compound; symmetry; functional; mean atomic volume [Å³ per atom]
orthorhombic In₄NP₂Bi; Pmm2, orthorhombic; PET-OMAD-S (machine-learned potential); 25.0